Calculated properties

When a surface Si atom (bonded to 3 Si, and to Hf of the adsorbate; 0.2 Å above the adsorbate-free surface's top heavy atom) beside the adsorbed product of the step Si-H* + Hf(NEtMe)4 → Si-Hf(NEtMe)3* + HNEtMe on H/Si(111) (1 ML, one H on each top Si) (surface coverage 0.87 nm⁻²) is calculated with HSE06 ΔSCF on r2SCAN+rVV10 geometries (remark: its lab check passed, but had no case like this; the product may have lower forms), the Si 2p3/2 XPS peak position on a binding-energy scale zeroed at the adsorbate-free surface's vacuum level and calibrated with one measured line is 103.71 eV and the silicon 2p3/2 core-electron binding energy shift (ΔCEBE) from the same level in the substrate is -0.35 eV.
We ran HSE06 ΔSCF on r2SCAN+rVV10 geometries on a surface Si atom (bonded to 3 O, and to C of the adsorbate; 3.5 Å below the adsorbate-free surface's top heavy atom) beside reacted AlEt3 (split into C4H10Al (on O) and C2H5 (on Si)) on SiO2 (amorphous, 4.1 surface OH per nm²) (surface coverage 0.69 nm⁻²) (remark: its lab check passed, but had no case like this; one small patch, and a learned potential made the glass; the surface is metastable, as it has a lower form; other products may be lower) and found that its Si 2p3/2 XPS peak position on a binding-energy scale zeroed at the adsorbate-free surface's vacuum level and calibrated with one measured line is 108.04 eV and its silicon 2p3/2 core-electron binding energy shift (ΔCEBE) from the same level in the substrate is -0.87 eV.